First-principles data

HSE06+D3 gives cubic ZrBaO₃ in Pm-3m a net magnetic moment of 0.00 μB per atom.
r2SCAN+rVV10 predicts that K2Na2CdP2 in R-3m has a volume of 30.7 Å³ per atom.
Boltzmann equation in PET-MAD, on a structure that the potential relaxed and DFT didn't gives LiNaGeS₃ in Cmc2₁ (temperature: 300) a mean lattice thermal conductivity at 300 K by the Boltzmann equation in a learned potential of 3.00 W/(m K), a mean lattice thermal conductivity with one isotope of each element at 300 K by the Boltzmann equation in a learned potential of 3.02 W/(m K), a mean width of the phonons, as a share of their frequency, at 300 K by the Boltzmann equation in a learned potential of 2.8 %, a share of the lattice thermal conductivity that is tunnelling between modes at 300 K by the Boltzmann equation in a learned potential of 7 %, a share of the heat-carrying phonons' scattering that is by four-phonon collisions at 300 K by the Boltzmann equation in a learned potential of 15 % and a free path beyond which half of the heat is carried at 300 K by the Boltzmann equation in a learned potential of 15.6 nm.
r2SCAN+rVV10 predicts that Rh₂RbP₂ in P4/nmm has a net magnetic moment of 0.00 μB per atom.